DFT results

hexagonal BN, interstitial hydrogen diffusion, 1+ charge state / r2SCAN / ΔE_m for migration in the (0 0 1) plane 0.80 eV / upper limit of the migration energy for three-dimensional diffusion 3.10 eV